{"formula": "cadmium sulfide", "sg": "R3m, #160", "observed": "CdS (hexagonal, P63mc): bulk modulus = 59 GPa (293 K, polycrystal average from single-crystal data)", "xc": "r²SCAN", "bulk modulus [GPa]": 60}
{"formula": "ScSeTe", "sg": "P-1", "xc": "SevenNet-l3i5 (machine-learned potential)", "bulk modulus [GPa]": 34}
{"formula": "GaCdAsSe", "sg": "R3m, #160", "xc": "PET-OMat-S (machine-learned potential)", "bulk modulus [GPa]": 49}
{"formula": "RuW2", "sg": "P-3m1, #164", "xc": "PBEsol", "bulk modulus [GPa]": 314}